Simulation summary

formula	space group	functional	average volume per atom [Å3/atom]
Sn$_2$Si$_4$C$_3$Ge$_3$	P3m1	DFT (PBEsol)	17